{"compound": "MgNb2Rh3", "space_group": "P4/mmm", "method": "r2SCAN meta-GGA", "average volume per atom [Å³ per atom]": 15.4}
{"compound": "EuMoCoP2", "space_group": "I-4m2", "method": "MACE-MPA-0 (machine-learned potential)", "min. optical phonon freq. at Γ (imag. as negative) [cm-1]": 79.67}
{"compound": "TiMo2Pt", "space_group": "Ama2", "method": "HSE06 hybrid DFT", "DOS near EF (about ±0.2 eV) [states/eV per atom]": 0.648}
{"compound": "CaMg5Se6", "space_group": "C2/m", "system": "biaxially strained by -0.5% in the (100) plane", "method": "PBE0", "computed direct band gap [eV]": 4.076}
{"compound": "Rb2MnI4", "space_group": "I4/mmm", "system": "biaxially strained by -1.5% in the (001) plane", "method": "HSE06 hybrid DFT", "average volume per atom [Å³ per atom]": 43.4}
{"compound": "Ge3Si", "space_group": "P-4m2", "method": "GFN1-xTB (tight binding)", "average volume per atom [Å³ per atom]": 23.7}
{"compound": "PbSn4Se5", "space_group": "R-3m", "method": "r2SCAN meta-GGA", "min. optical phonon freq. at Γ (imag. as negative) [cm-1]": -45.52}
{"compound": "CaSc2ZrO6", "space_group": "R-3", "method": "HSE06 hybrid DFT", "bulk elastic modulus [GPa]": 109}
{"compound": "YNi4Sn", "space_group": "Cmmm", "method": "r2SCAN meta-GGA", "min. optical phonon freq. at Γ (imag. as negative) [cm-1]": 91.98}
{"compound": "FrLaO2", "space_group": "P63/mmc", "method": "HSE06 hybrid DFT", "elastic stiffness c33 [GPa]": 106.3, "elastic stiffness c44 [GPa]": 14.05, "Poisson's ratio (Voigt–Reuss–Hill average)": 0.313, "longitudinal wave speed cL in a polycrystal [km s⁻¹]": 3.810, "polycrystalline shear wave velocity [km s⁻¹]": 1.988, "θD from elastic constants [K]": 237.3}
{"compound": "MgV2O6", "space_group": "C2/m", "system": "at 4 GPa", "method": "HSE06 hybrid DFT", "computed direct band gap [eV]": 3.955}
{"compound": "ZrPtGe", "space_group": "P-6m2", "method": "SCAN", "DOS near EF (about ±0.2 eV) [states/eV per atom]": 0.367, "Fermi-surface average of vF [10⁵ m/s]": 5.582}
{"compound": "Hf2Cl4IBr3", "space_group": "P1", "method": "HSE06+D3", "crystal density [g/cm3]": 4.308, "average nearest-neighbour interatomic distance [angstrom]": 2.481, "lattice constant a [angstrom]": 6.222, "unit-cell parameter b [angstrom]": 6.502, "c [angstrom]": 8.425, "nearest-neighbor distance averaged over Br atoms [angstrom]": 2.451}
{"compound": "Pd2Ag2Al", "space_group": "I4/mmm", "method": "PET-OMat-S (machine-learned potential)", "heat of formation [eV per atom]": -0.49}
{"compound": "ordered Mg0.5Cd0.5Te", "space_group": "R3m", "system": "uniaxial [0001] strain of -1%", "method": "r2SCAN meta-GGA", "average volume per atom [Å³ per atom]": 34.3}
{"compound": "CaY2Pt3", "space_group": "P4/mmm", "method": "MACE-MPA-0 (machine-learned potential)", "elastic stiffness c44 [GPa]": 33.63, "Poisson's ratio (Voigt–Reuss–Hill average)": 0.314, "longitudinal wave speed cL in a polycrystal [km s⁻¹]": 3.510, "polycrystalline shear wave velocity [km s⁻¹]": 1.826, "θD from elastic constants [K]": 218.5}
{"compound": "Sr2AuIn3", "space_group": "Cm", "method": "DFT-LDA", "DOS near EF (about ±0.2 eV) [states/eV per atom]": 0.492}
{"compound": "Ag2In2TeSe3", "space_group": "C2", "method": "HSE06 hybrid DFT", "remark": "without LO-TO splitting", "highest-frequency Γ mode without LO–TO splitting [cm-1]": 205}
{"compound": "GeTe2", "space_group": "P21/c", "method": "r²SCAN+D3(BJ)", "remark": "without LO-TO splitting", "highest-frequency Γ mode without LO–TO splitting [cm-1]": 244}
{"compound": "ordered Hf0.25Zr0.75Pb2", "space_group": "Cm", "method": "PET-OMAD-S (machine-learned potential)", "average volume per atom [Å³ per atom]": 24.6}
{"compound": "B3As2Sb", "space_group": "P3m1", "method": "r2SCAN meta-GGA", "heat of formation [eV per atom]": 0.10}
{"compound": "Sr3SSe2", "space_group": "P-3m1", "method": "r²SCAN+D3(BJ)", "remark": "without LO-TO splitting", "highest-frequency Γ mode without LO–TO splitting [cm-1]": 240}
{"compound": "Ga2Al2BP5", "space_group": "R3m", "system": "biaxially strained by +1% in the (10-10) plane", "method": "DFT (PBEsol)", "min. optical phonon freq. at Γ (imag. as negative) [cm-1]": 64.45}
{"compound": "NaLaVO4", "space_group": "P4/nmm", "system": "-2.25% [001] uniaxial strain, lateral dimensions fixed", "method": "DFT (PBEsol)", "remark": "not the ground state; doubtful: two programs disagree under PBEsol", "DOS near EF (about ±0.4 eV) [states/eV per atom]": 0.519, "spin polarisation of the electronic states near the Fermi level [%]": 46.80}